First-principles data

1. Ag$_{4}$SiGeSe$_{5}$S (space group Cm, no. 8): r2SCAN meta-GGA mean distance from Se to its nearest neighbour 2.303 Å, mean distance from S to its nearest neighbour 2.261 Å
2. Zr2Te3SeCl4 (space group Cm): r2SCAN+D3(BJ) mean distance from Se to its nearest neighbour 2.519 Å, mean distance from Te to its nearest neighbour 2.634 Å
3. Ba$_{3}$SrHf$_{2}$SeS$_{7}$ (space group P1, no. 1): r2SCAN meta-GGA mean distance from Se to its nearest neighbour 2.531 Å
4. Ba4SeS5 (space group Cm): r2SCAN meta-GGA mean distance from Se to its nearest neighbour 2.320 Å, mean distance from S to its nearest neighbour 2.589 Å
5. Se5S3 (space group P1): HSE06+D3 mean distance from Se to its nearest neighbour 2.178 Å
6. CaWSeO$_{3}$ (space group P1, no. 1): DFT (PBEsol) mean distance from Se to its nearest neighbour 2.414 Å
7. La2Ga2O2Se3S (space group Pmc21): r2SCAN meta-GGA mean distance from Se to its nearest neighbour 2.353 Å
8. CaAg$_{2}$SiSe$_{2}$S$_{2}$ (space group C2, no. 5): HSE06 hybrid DFT mean distance from Se to its nearest neighbour 2.282 Å, mean distance from S to its nearest neighbour 2.127 Å
9. Hg$_{2}$SiSe$_{2}$S$_{2}$ (space group P1, no. 1): r2SCAN meta-GGA mean distance from Se to its nearest neighbour 2.298 Å
10. SbAsSe3 (space group C2/m): r2SCAN+D3(BJ) mean distance from Se to its nearest neighbour 2.581 Å
11. Ag$_{2}$Hg$_{4}$B$_{2}$Se$_{3}$S$_{5}$ (space group P1, no. 1): HSE06 hybrid DFT mean distance from Se to its nearest neighbour 2.087 Å
12. Ba3SrHf2Se4S4 (space group P1): r2SCAN meta-GGA mean distance from Se to its nearest neighbour 2.524 Å